Simulation summary

Within PBEsol on HSE06 geometries, Hf-site Lu next to a vacant O site in monoclinic hafnium oxide in P2_1/c (0 charge state, spin-1/2, at the O site with 3 Hf neighbors at an average distance of 2.08 Å, near-C1 symmetry) is found to have a total spin-up minus spin-down population of the Hf atoms of 0.51 electrons, a total spin-up minus spin-down population of the Lu atoms of 0.15 electrons and a total spin-up minus spin-down population of the O atoms of 0.34 electrons.